Calculated properties

Task: estimate the HSE06 result for Cu on Si's site in diamond cubic Si in Fd-3m (charge +1, spin 1, about C3v symmetry, nucleus: Si with 3 Si at 2.35 to 2.36 Å and 1 Cu at 2.42 Å, 2.42 Å from the atom with the most spin) (remark: the ground state is unsure).
Answer: spin-up minus spin-down electron count in the atom's Voronoi cell 0.050 electrons, integrated s spin density inside the atomic PAW sphere 0.002 electrons, p-orbital spin population in the atom's PAW sphere 0.013 electrons and integrated d spin density inside the atomic PAW sphere 0.004 electrons

Q: What does r²SCAN on HSE06 geometries give for W substituting for Hf (W_Hf) in monoclinic hafnium dioxide in #14 (charge -1, spin 3/2, about C1 symmetry, nucleus: Hf with 7 O at 2.02 to 2.26 Å, 3.35 Å from the atom with the most spin)?
A: The spin-up minus spin-down electron count in the atom's Voronoi cell is 0.017 electrons.